DFT results

According to hybrid DFT (HSE06), F_O in a-InGaZnO4 (at an O site originally bonded to Ga at 1.89 Å, Zn at 1.95 Å, In at 2.12 Å) (remark: a learned potential made the glass; not checked against measurements; one site in one model) has an Ec − ε(−/+) of -1.34 eV.